Simulation summary

Task: estimate the r²SCAN ΔSCF result for a Ga atom (with a share of the trapped electrons; neighbours O at 1.85, 1.86 and 1.93 Å; nearest metal Zn at 2.55 Å; 3.03 Å from the defect) at interstitial H (charge -1; as a hydroxyl; nearest metals Zn at 2.5 Å, Zn at 2.5 Å, Ga at 2.7 Å, In at 2.9 Å and Ga at 3.0 Å) in a-InGaZnO$_4$ (remark: not checked against measurements; a learned potential made the glass; it may ionize in a larger cell; metals trap two of the electrons, and in HSE06 such forms are almost never as stable as charge +1; without the cell's charged background, about 0.2 eV higher per unit of positive charge).
Answer: gallium 2p core-level binding energy minus its mean value in the film without defects -1.03 eV